DFT results

HSE06 gives an N dangling bond (backed by three Ga) with added F near the interface of Al2O3 on GaN(0001) (1.3 Å into the GaN from interface 2, the N face, (000-1), of GaN against Al2O3) (remark: one site in one model; the site was built around H, so may be tight; a lower structure may be missing; not checked against measurements) a binding energy of F relative to an interstitial F 5.1 Å into the GaN, E$_{F}$ at the VBM of GaN (positive = bound) of 2.04 eV.